{"formula": "LuNiZnIn4", "sg": "P4/mmm, #123", "xc": "DFT-PBEsol", "phonon-limited resistivity at 300 K along the best direction [μΩ cm]": 10.35, "ratio of the highest to the lowest resistivity by direction": 1.90, "phonon-limited resistivity at 77 K by Ziman's formula [μΩ cm]": 2.40, "rise of the phonon-limited resistivity with temperature at 300 K [% per K]": 0.35, "Drude lifetime of the electrons at 300 K [fs]": 14.4, "plasma energy in PBEsol [eV]": 5.26}
{"formula": "CsRh2P2", "sg": "I4/mmm", "xc": "DFT-r2SCAN", "phonon-limited resistivity at 300 K along the best direction [μΩ cm]": 13.73, "ratio of the highest to the lowest resistivity by direction": 14.60, "phonon-limited resistivity at 77 K by Ziman's formula in r2SCAN [μΩ cm]": 2.36, "rise of the phonon-limited resistivity with temperature at 300 K in r2SCAN [% per K]": 0.39, "Drude lifetime of the electrons at 300 K in r2SCAN [fs]": 21.4, "plasma energy in r2SCAN [eV]": 3.38}
{"formula": "ThRhAl", "sg": "P-62m, #189", "xc": "DFT-PBEsol", "phonon-limited resistivity at 300 K along the best direction [μΩ cm]": 26.19, "ratio of the highest to the lowest resistivity by direction": 2.03, "phonon-limited resistivity at 77 K by Ziman's formula [μΩ cm]": 7.43, "rise of the phonon-limited resistivity with temperature at 300 K [% per K]": 0.35, "Drude lifetime of the electrons at 300 K [fs]": 11.4, "plasma energy in PBEsol [eV]": 3.30}
{"formula": "BaPtSb", "sg": "P-6m2, #187", "xc": "DFT-PBEsol", "phonon-limited resistivity at 300 K along the best direction [μΩ cm]": 38.20, "ratio of the highest to the lowest resistivity by direction": 10.10, "phonon-limited resistivity at 77 K by Ziman's formula [μΩ cm]": 12.54, "rise of the phonon-limited resistivity with temperature at 300 K [% per K]": 0.34, "Drude lifetime of the electrons at 300 K [fs]": 5.1, "plasma energy in PBEsol [eV]": 4.21}
{"formula": "Pt2HfAl", "sg": "P63/mmc, #194", "xc": "DFT-PBEsol", "phonon-limited resistivity at 300 K along the best direction [μΩ cm]": 17.16, "ratio of the highest to the lowest resistivity by direction": 2.33, "phonon-limited resistivity at 77 K by Ziman's formula [μΩ cm]": 3.50, "rise of the phonon-limited resistivity with temperature at 300 K [% per K]": 0.36, "Drude lifetime of the electrons at 300 K [fs]": 12.1, "plasma energy in PBEsol [eV]": 4.36}
{"formula": "rock-salt titanium carbide", "xc": "DFT-PBEsol", "phonon-limited resistivity at 300 K along the best direction [μΩ cm]": 12.49, "ratio of the highest to the lowest resistivity by direction": 1.00, "phonon-limited resistivity at 77 K by Ziman's formula [μΩ cm]": 0.42, "rise of the phonon-limited resistivity with temperature at 300 K [% per K]": 0.57, "Drude lifetime of the electrons at 300 K [fs]": 30.3, "plasma energy in PBEsol [eV]": 3.59}
{"formula": "Pd5HgP", "sg": "P4/mmm, #123", "xc": "DFT-PBEsol", "phonon-limited resistivity at 300 K along the best direction [μΩ cm]": 10.36, "ratio of the highest to the lowest resistivity by direction": 1.03, "phonon-limited resistivity at 77 K by Ziman's formula [μΩ cm]": 1.81, "rise of the phonon-limited resistivity with temperature at 300 K [% per K]": 0.36, "Drude lifetime of the electrons at 300 K [fs]": 20.3, "plasma energy in PBEsol [eV]": 4.80}
{"formula": "Li2PdAl", "sg": "F-43m, #216", "xc": "DFT-PBEsol", "phonon-limited resistivity at 300 K along the best direction [μΩ cm]": 7.40, "ratio of the highest to the lowest resistivity by direction": 1.00, "phonon-limited resistivity at 77 K by Ziman's formula [μΩ cm]": 1.01, "rise of the phonon-limited resistivity with temperature at 300 K [% per K]": 0.39, "Drude lifetime of the electrons at 300 K [fs]": 11.9, "plasma energy in PBEsol [eV]": 7.45}
{"formula": "TiNb2Au2", "sg": "I4mm, #107", "xc": "DFT-r2SCAN", "phonon-limited resistivity at 300 K along the best direction [μΩ cm]": 28.82, "ratio of the highest to the lowest resistivity by direction": 2.48, "phonon-limited resistivity at 77 K by Ziman's formula in r2SCAN [μΩ cm]": 5.66, "rise of the phonon-limited resistivity with temperature at 300 K in r2SCAN [% per K]": 0.362, "Drude lifetime of the electrons at 300 K in r2SCAN [fs]": 11.0, "plasma energy in r2SCAN [eV]": 3.51}
{"formula": "Hf2Si (dihafnium silicide)", "sg": "I4/mcm, #140", "xc": "DFT-PBEsol", "phonon-limited resistivity at 300 K along the best direction [μΩ cm]": 13.35, "ratio of the highest to the lowest resistivity by direction": 2.52, "phonon-limited resistivity at 77 K by Ziman's formula [μΩ cm]": 3.56, "rise of the phonon-limited resistivity with temperature at 300 K [% per K]": 0.37, "Drude lifetime of the electrons at 300 K [fs]": 16.7, "plasma energy in PBEsol [eV]": 3.62}
{"formula": "Co2Rh2CuB2", "sg": "Cmmm, #65", "xc": "DFT-PBEsol", "phonon-limited resistivity at 300 K along the best direction [μΩ cm]": 18.26, "ratio of the highest to the lowest resistivity by direction": 2.06, "phonon-limited resistivity at 77 K by Ziman's formula [μΩ cm]": 3.40, "rise of the phonon-limited resistivity with temperature at 300 K [% per K]": 0.376, "Drude lifetime of the electrons at 300 K [fs]": 12.8, "plasma energy in PBEsol [eV]": 4.03}
{"formula": "NaCa2N", "sg": "P-3m1", "xc": "DFT-r2SCAN", "phonon-limited resistivity at 300 K along the best direction [μΩ cm]": 4.81}
{"formula": "rock-salt indium monoselenide", "xc": "DFT-PBEsol", "phonon-limited resistivity at 300 K along the best direction [μΩ cm]": 36.22, "ratio of the highest to the lowest resistivity by direction": 1.00, "phonon-limited resistivity at 77 K by Ziman's formula [μΩ cm]": 7.90, "rise of the phonon-limited resistivity with temperature at 300 K [% per K]": 0.34, "Drude lifetime of the electrons at 300 K [fs]": 2.9, "plasma energy in PBEsol [eV]": 6.79}
{"formula": "LiMgHfH5", "sg": "P3m1", "xc": "DFT-PBEsol", "phonon-limited resistivity at 300 K along the best direction [μΩ cm]": 13.30, "ratio of the highest to the lowest resistivity by direction": 92.18, "phonon-limited resistivity at 77 K by Ziman's formula [μΩ cm]": 2.71, "rise of the phonon-limited resistivity with temperature at 300 K [% per K]": 0.44, "Drude lifetime of the electrons at 300 K [fs]": 18.6, "plasma energy in PBEsol [eV]": 3.64}
{"formula": "LaAc2Bi3Te2", "sg": "I4/mmm, #139", "xc": "DFT-PBEsol", "phonon-limited resistivity at 300 K along the best direction [μΩ cm]": 22.30, "ratio of the highest to the lowest resistivity by direction": 5.09, "phonon-limited resistivity at 77 K by Ziman's formula [μΩ cm]": 6.84, "rise of the phonon-limited resistivity with temperature at 300 K [% per K]": 0.34, "Drude lifetime of the electrons at 300 K [fs]": 9.2, "plasma energy in PBEsol [eV]": 4.18}
{"formula": "Na2Ti5C3O4", "sg": "R-3m, #166", "xc": "DFT-r2SCAN", "phonon-limited resistivity at 300 K along the best direction [μΩ cm]": 15.23, "ratio of the highest to the lowest resistivity by direction": 287.18, "phonon-limited resistivity at 77 K by Ziman's formula in r2SCAN [μΩ cm]": 1.08, "rise of the phonon-limited resistivity with temperature at 300 K in r2SCAN [% per K]": 0.486, "Drude lifetime of the electrons at 300 K in r2SCAN [fs]": 14.5, "plasma energy in r2SCAN [eV]": 3.85}